Computed values

Formula; System; Method; Remark; Arrhenius activation energy for reaction from the adsorbed state (250 °C) [eV]; log10 of the surface reaction rate constant relative to the adsorbed state, k in s⁻¹, T = 250 °C; lg(k_rev/s⁻¹), T = 250 °C; log10 of forward reaction events per site per second at 250 °C, disregarding the reverse reaction
amorphous SiO2 with 4.1 OH/nm²; "reaction O-H* + Ru(cymene)(chd) → O-Ru(cymene)(chd·H)* (Ru(cymene)(chd) = (1,3-cyclohexadiene)(p-cymene)ruthenium) at a full inhibitor layer of (dimethylamino)trimethylsilane (bound by SiMe3(NMe2) + H* → SiC3H9* + C2H7N; 2.8 per nm²), less one molecule per cell,, at a gas pressure of 10 Pa, in a 1.45 nm² simulation cell"; transition-state theory on ωB97M-V//r2SCAN+rVV10; "not checked against measurements; an unconfirmed saddle; one patch of a glass that a learned potential made; the slab has a lower form; with estimated vibrations"; 1.16; 0.8; 8.8; -4.9